DFT results

With rev-vdW-DF2, we obtain for the band of the scissor of SiH2 bonded to I and O (one mode per cell) at the reacting site before the step O-SiH2I* + H2O → O-SiH2(OH)* + HI (earlier: SiH2I2 binds at O-H and loses I as HI) on α-cristobalite SiO2(101) with 4.9 single silanols per nm² (1.6 nm² cell) (remark: not checked against measurements) an infrared intensity (per cell, field normal to the surface) of 8.3 km/mol.

Calculations on an O atom (neighbours Ga at 1.83 Å (which has 4 O), Ga at 1.87 Å (4 O), In at 2.09 Å (5 O)) in amorphous In-Ga oxide (In:Ga = 1:1) (defect-free, quenched sample 3, 1 eV broadening, energy scale calibrated to ZnO's measured peak) with r²SCAN with half a core hole (remark: such values missed their lab check; a learned potential made the glass) yield an onset of the O K-edge absorption (where the cross-section reaches 0.25 Mb) of 532.82 eV, a centroid of the O K-edge absorption (over 528 to 548 eV) of 539.05 eV, a peak energy of the O K-edge absorption (1st of 3 peaks) of 535.2 eV, a peak energy of the O K-edge absorption (2nd of 3 peaks) of 537.4 eV and a peak energy of the O K-edge absorption (3rd of 3 peaks) of 546.3 eV.

With r²SCAN, we obtain for an O atom (bonded to 1 In and 2 Ga; 3.81 Å from the defect) at an O vacancy holding two H (charge 0; as one H on metal and a hydroxyl; the missing O was bonded to 3 In; nearest metals In at 2.0 Å, In at 2.1 Å, In at 2.3 Å, Zn at 3.0 Å and Zn at 3.2 Å) in amorphous InGaZnO4 (remark: such values missed their lab check; a learned potential made the glass; it may ionize in a larger cell; includes a lasting rearrangement of the glass) a quadrupole coupling C_Q of ¹⁷O of 5.72 MHz and a field-gradient asymmetry η of 0.24.

Calculations on CaIrIn4 (space group #51) (r²SCAN geometry, b < c < a setting) with r²SCAN with spin–orbit coupling yield a ballistic conductance per area (across the (111) plane) of 0.275 ×10¹⁵ S/m².